Simulation summary

Task: estimate the PBEsol ΔSCF on HSE06 geometries result for a Zr atom (bonded to 7 O at 2.04 to 2.25 Å; 6.3 Å into the orthorhombic Hf0.5Zr0.5O2 from the interface) in a stack of (100)-oriented orthorhombic Hf0.5Zr0.5O2 on amorphous SiO2 (remark: atoms' shifts narrowly missed their lab check; one small model of the interface; the alloy is an ordered stand-in).
Answer: shift in zirconium 3d binding energy from the average for atoms inside the orthorhombic-phase Hf0.5Zr0.5O2 -0.01 eV, initial-state part of the Zr 3d shift (relative to the mean line inside the orthorhombic Hf0.5Zr0.5O2) -0.01 eV and final-state (screening) part of the Zr 3d shift (relative to the mean line inside the orthorhombic Hf0.5Zr0.5O2) 0.00 eV

Task: estimate the r2SCAN ΔSCF result for a substitutional Pt impurity at the Zr site in monoclinic zirconia (space group P21/c, #14) (charge -2, atom: Zr with 7 O at 1.96 to 2.30 Å, 4.1 Å from the defect) (remark: such values missed their lab check, which had only other elements).
Answer: Zr 3d XPS chemical shift relative to the defect-free host -0.67 eV, initial-state contribution to the Zr 3d core-level shift relative to the perfect crystal -0.64 eV and core-hole screening component of the zirconium 3d XPS chemical shift vs. the defect-free crystal -0.03 eV

Task: estimate the r2SCAN ΔSCF result for a substitutional N impurity at the O site complexed with a substitutional C impurity at the O site in ordered Hf0.5Zr0.5O2 (space group Pc, #7) (polar orthorhombic phase, Hf and Zr in alternate (001) planes, charge +1, on the O site with 2 Hf at 2.12 to 2.24 Å and 2 Zr at 2.15 to 2.26 Å and the O site with 2 Hf at 2.13 to 2.25 Å and 2 Zr at 2.13 to 2.26 Å, atom: Zr with 5 O at 2.04 to 2.28 Å, 1 N at 2.17 Å and 1 C at 2.20 Å, 2.2 Å from the defect) (remark: such values missed their lab check, which had only other elements).
Answer: Zr 3d XPS chemical shift relative to the defect-free host -1.16 eV, initial-state contribution to the Zr 3d core-level shift relative to the perfect crystal -0.87 eV and core-hole screening component of the zirconium 3d XPS chemical shift vs. the defect-free crystal -0.29 eV

Q: What does r2SCAN ΔSCF on HSE06 geometries give for a Zr atom (bonded to 6 O at 1.98 to 2.39 Å; 3.7 Å into the amorphous Hf0.5Zr0.5O2 from the SiO2/Hf0.5Zr0.5O2 interface nearest the channel's lower face) in a stack of Hf0.5Zr0.5O2/SiO2 gate stack on Si(001) (remark: atoms' shifts narrowly missed their lab check; one small model of the interface; a final state kept from drawing electrons into an empty level)?
A: The ΔEB(Zr 3d) referenced to the average line position inside the a-Hf0.5Zr0.5O2 layer is -0.25 eV.